| Compound | Symmetry | Case | Theory | Calculated energy band gap [eV] |
|---|---|---|---|---|
| GaSbP2 | P3m1 | with the lattice vectors of GaAlP2 | GGA-PBEsol | 0.00 |